* alpha-plumbic oxide, (010) facet, 14.8 Å thick: r2SCAN meta-GGA average distance from each atom to its closest neighbor 2.121 Å, separation of the film's two opposite outermost atomic planes 13.80 Å, minimum nearest-neighbour distance 2.086 Å